DFT results

Formula & Space group & Functional & Remark & Isotropic aggregate VS [km/s] & θD from elastic constants [K] \\
\hline
triclinic Hg₆SeS₅ & P1 & MACE-MPA-0+D3(BJ) (machine-learned potential) & - & 1.327 & 151.6 \\
orthorhombic CSi₉ & Imm2 & r²SCAN & - & 5.633 & 709.3 \\
cubic ordered CsK₀.₂₅Rb₀.₇₅Te & P4̄3m & MACE-MPA-0 (machine-learned potential) & - & 0.987 & 87.14 \\
triclinic Cs₂Ag₂HfSeS₃ & P1 & GGA-PBEsol & - & 1.651 & 178.9 \\
tetragonal B₂PN & P4̄m2 & GFN1-xTB (tight binding) & - & 7.823 & 1240 \\
orthorhombic ordered In₀.₅Al₀.₅BN₂ & Pmm2 & GGA-PBEsol & - & 5.236 & 833.8 \\
triclinic ZnInAlSeS₃ & P1 & GGA-PBEsol & - & 2.404 & 280.4 \\
Co4CuAgAl4 & Pm & EAM (force field) & doubtful: it relaxed to a cell whose proportions differ from the given one's by over 8% & 2.610 & 361.8 \\
monoclinic K₃Bi₃Te₂SSe₃ & Cm & GGA-PBEsol & - & 1.801 & 189.1 \\
monoclinic ordered MgBiS₂I₀.₅Br₀.₅ & Cm & HSE & - & 2.096 & 236.3 \\
monoclinic Cs₃Bi₃Se₅S & Cm & PET-OMAD-S (machine-learned potential) & - & 1.670 & 173.6 \\
Ba6ZrSe6S2 & I4/mmm & PET-OMAD-S+D3(BJ) (machine-learned potential) & - & 2.173 & 223.4 \\
ZrV3Co2 & Fmm2 & HSE & - & 2.538 & 357.3 \\
monoclinic ordered LiGaS₀.₅Te₁.₅ & C2 & GGA-PBEsol & - & 1.825 & 203.5 \\
monoclinic ordered Cd₀.₅Hg₀.₅Se₀.₇₅S₀.₂₅ & C2 & MACE-MPA-0+D3(BJ) (machine-learned potential) & - & 1.287 & 142.1 \\
monoclinic CaAg₂SiSe₂S₂ & C2 & GGA-PBEsol & - & 1.528 & 183.7 \\
tetragonal ordered Cs₀.₇₅Rb₀.₂₅CaAs₀.₅Sb₀.₅ & I4mm & GGA-PBEsol & - & 1.649 & 162.3 \\
monoclinic Ba₂C₂Te & C2/m & HISS & - & 1.627 & 173.3 \\
monoclinic ordered Y₂Hf₀.₅Zr₀.₅Zn₃ & C2/m & MACE-MPA-0 (machine-learned potential) & - & 1.991 & 240.4 \\
cubic Cs₄IF₃ & Pm3̄m & GGA-PBEsol & - & 1.352 & 133.4 \\
monoclinic AcAg₂BSe₂S₂ & C2 & GGA-PBEsol & - & 1.929 & 234.9 \\
Zr3TiAg4In4 & P-43m & GGA-PBEsol & - & 2.242 & 268.7 \\
monoclinic Hf₃Ti₆CN₂ & C2/m & GGA-PBEsol & - & 3.312 & 447.1 \\
monoclinic NiPt₅Cu₄Ga₂ & C2/m & MACE-MPA-0 (machine-learned potential) & - & 2.102 & 293.2 \\